Calculated properties

1. AlCV2 [R3m]: PET-OMat-S (machine-learned potential) softest optical mode frequency at q = 0 (negative if unstable) 192.3 1/cm